Calculated properties

crystal; system; theory; remark; result
amorphous InGaZnO4; Ga atom (bonded to 4 O at 1.79 to 1.91 Å), quenched sample no. 5, free of defects; r²SCAN with semicore states; "such values missed their lab check; a learned potential made the glass"; quadrupole coupling C_Q of ⁷¹Ga 23.1 MHz
amorphous Ga2O3; "Ga atom (bonded to 4 O; 3.79 Å from the defect) at an O vacancy (charge +2; the missing O was bonded to 2 Ga; nearest metals Ga at 2.4 Å, Ga at 2.7 Å, Ga at 3.0 Å, Ga at 3.3 Å and Ga at 3.5 Å)"; DFT (r2SCAN); "such values missed their lab check; a learned potential made the glass"; "quadrupole coupling C_Q of ⁷¹Ga 19.8 MHz; field-gradient asymmetry η 0.84"
a-In–Ga–Zn–O with cation ratio In:Ga:Zn = 2:2:1; "Ga atom (bonded to 5 O; 3.71 Å from the defect) at interstitial H (charge +1; as a hydroxyl; nearest metals Ga at 2.3 Å, Ga at 2.5 Å, Zn at 2.6 Å, In at 2.7 Å and Zn at 3.2 Å)"; LAK on r²SCAN geometries; "such values missed their lab check; a learned potential made the glass"; quadrupole coupling C_Q of ⁷¹Ga 16.6 MHz